Calculated properties

1. Bi on Ru's site in amorphous Ru72B28, mean over sites: r2SCAN (remark: not checked against measurements; a learned potential made the glass; some hops differ from the host atom's; sites were chosen for an easy hop of the host's atom) energy gained on bringing a Ru vacancy from far away to a neighbouring site 0.95 eV
2. Au on Ru's site in amorphous Ru70Ta30, mean over sites: r2SCAN (remark: not checked against measurements; a learned potential made the glass; only 2 sites gave a value; sites were chosen for an easy hop of the host's atom) energy gained on bringing a Ru vacancy from far away to a neighbouring site 0.28 eV, migration barrier into a neighboring Ru vacancy 0.20 eV
3. Sb_Ru substitutional defect in amorphous Ru37Ta37N26, site-averaged: PBEsol on r2SCAN geometries (remark: not checked against measurements; a learned potential made the glass; only 1 site gave a value; sites were chosen for an easy hop of the host's atom) energy gained on bringing a Ru vacancy from far away to a neighbouring site -0.06 eV
4. B_Ru substitutional defect in amorphous Ru50Zr50, site-averaged: r2SCAN (remark: not checked against measurements; a learned potential made the glass; only 1 site gave a value; sites were chosen for an easy hop of the host's atom) energy gained on bringing a Ru vacancy from far away to a neighbouring site -0.36 eV
5. Pd_Ru substitutional defect in amorphous Ru46W28N26, site-averaged: PBEsol on r2SCAN geometries (remark: not checked against measurements; a learned potential made the glass; only 1 site gave a value; sites were chosen for an easy hop of the host's atom) energy gained on bringing a Ru vacancy from far away to a neighbouring site 0.42 eV
6. Ta on Ru's site in amorphous Ru80P20, mean over sites: r2SCAN (remark: not checked against measurements; a learned potential made the glass; sites were chosen for an easy hop of the host's atom) energy gained on bringing a Ru vacancy from far away to a neighbouring site 0.18 eV, migration barrier into a neighboring Ru vacancy 0.60 eV